First-principles data

PET-OMat-S (machine-learned potential) run on rhombohedral CoPt2Ni in R-3m, No. 166, (11-20) slab, film thickness 8.0 Å finished: specific surface energy = 2.22 J m⁻²
PET-OMat-S (machine-learned potential) run on rhombohedral GeSi6C in R3m, No. 160, (11-20) slab, film thickness 3.7 Å finished: specific surface energy = 0.93 J m⁻²
DFT (PBEsol) run on cubic RhPtNiGa in F-43m, No. 216, (110) slab, film thickness 8.4 Å finished: specific surface energy = 1.85 J m⁻²
PET-OMat-S (machine-learned potential) run on Cs2CaCdI6 in P-3m1, (10-10) surface, 21.4 Å film finished: specific surface energy = 0.03 J m⁻²
MACE-MPA-0 (machine-learned potential) run on orthorhombic Cd2ZnSe3 in Cmc2_1, No. 36, (110) slab, film thickness 12.3 Å finished: specific surface energy = 0.24 J m⁻²
PET-OMAD-S (machine-learned potential) run on TiPdIn in P63/mmc, (10-10) surface, 12.0 Å film finished: specific surface energy = 1.70 J m⁻²
PET-MAD-S 1.6 (machine-learned potential) run on HfTaNb2C4 in R3m, (11-20) surface, 4.8 Å film finished: specific surface energy = 3.77 J m⁻²
PET-OMAD-S (machine-learned potential) run on orthorhombic YAlC in Cmcm, No. 63, (110) slab, film thickness 16.2 Å finished: specific surface energy = 2.08 J m⁻²